The (11-20) surface of Sc4PtAu2Zn (space group R-3m) (9.4 Å film) was studied in HSE, where its work function equals 3.71 eV.

The (1 1 0) surface of La5Cu4Zn (space group P4/mmm, #123) (5.1 Å film) was studied in r²SCAN, where its work function equals 2.67 eV.

The (0 1 0) surface of RuCo4Ni (space group Amm2, #38) (7.5 Å film) was studied in GGA-PBEsol, where its work function equals 4.59 eV.

Within HSEsol, the (1 0 0) surface of YRh2B2C (space group I4/mmm, #139) (5.6 Å film) (remark: doubtful) is found to have a work function of 4.32 eV.

The (0 0 1) surface of Rb2TcBr2I4 (space group C2/m, #12) (12.6 Å film) was studied in r²SCAN+SOC (remark: doubtful: a label or description may not fit the structure that was computed), where its work function equals 5.29 eV.

The (11-20) surface of ZrTiB4 (space group P6/mmm, #191) (6.2 Å film) was studied in r²SCAN+D3(BJ), where its work function equals 4.24 eV.

Within optB88-vdW, the (1 1 0) surface of Ta3Nb4Rh (space group P4/mmm, #123) (11.5 Å film) is found to have a work function of 4.86 eV.

Within HSE12s+SOC, the (1 0 0) surface of InTeS (space group Cmcm, #63) (7.8 Å film) is found to have a work function of 5.26 eV.

Within r²SCAN, the (10-10) surface of HfZr2C3 (space group P-3m1, #164) (11.4 Å film) is found to have a work function of 3.56 eV.

Within rVV10, a sheet of VTaCSe2 (space group P3m1) (2 layers) (remark: doubtful) is found to have a work function of 4.92 eV.

Within r²SCAN, a (001)-oriented film of Ti5WRu6 (about 13 Å thick ({110} on the underlying cubic axes)) is found to have a work function of 4.58 eV.

Within r²SCAN, the (1 1 0) surface of ScAuZnAl (space group F-43m, #216) (9.1 Å film) is found to have a work function of 4.19 eV.

The (11-20) surface of Hf4AlC2Se (space group P-6m2, #187) (8.3 Å film) was studied in DFT-LDA, where its work function equals 3.67 eV.

Within r²SCAN, a (100) film of YIr2P2 (about 8 Å thick (on the ordered crystal's own axes), with Rh for the outermost Ir) is found to have a work function of 4.19 eV.

Within r²SCAN, the (100) surface of Sc5SiTe4 (space group I4/m) (13.6 Å film) is found to have a work function of 3.21 eV.

Within HSE, the (001) surface of NiPt (space group I41/amd) (5.7 Å film) (remark: doubtful) is found to have a work function of 5.02 eV.

Within GGA-PBEsol, the (0 0 1) surface of Mn5Fe2 (space group C2/c, #15) (12.5 Å film) (remark: doubtful) is found to have a work function of 4.21 eV.

The (1 0 0) surface of HfNb2Si2 (space group P4/mbm, #127) (13.6 Å film) was studied in r²SCAN+SOC, where its work function equals 4.11 eV.

Within GGA-PBEsol, the (1 0 0) surface of Hf2Al (space group I4/mcm, #140) (16.9 Å film) is found to have a work function of 3.44 eV.

Within HSE, the (1 0 0) surface of Pd8SnAs2 (space group P-1, #2) (13.4 Å film) is found to have a work function of 4.81 eV.

The (1 1 0) surface of AgCu2 (space group I4/mmm, #139) (9.6 Å film) was studied in r²SCAN, where its work function equals 4.33 eV.

A (001) film of Ir2NiGe4 (about 11 Å thick (on the ordered crystal's own axes)) was studied in MS1, where its work function equals 4.73 eV.

A (100)-oriented film of BaSr8Ca4 (about 7 Å thick (on the ordered crystal's own axes)) was studied in GGA-PBEsol, where its work function equals 2.61 eV.

The (1 0 0) surface of Sc4AsS3 (space group I4/mmm, #139) (10.4 Å film) was studied in WC, where its work function equals 2.96 eV.